substrate-free ZrO2 film 5 cation layers thick, cut parallel to the (-111) plane of the monoclinic P21/c crystal, 1 H2O adsorbed on each surface per 44 Å² cell | r²SCAN+rVV10 (remark: not checked against measurements) | surface stress component parallel to the 6.76 Å lattice vector (positive = tensile) 3.06 N/m | surface stress τ transverse to the 6.76 Å unit-cell edge (τ > 0 tensile) 2.53 N/m | magnitude of the surface shear stress along the 6.76 Å cell edge 0.50 N/m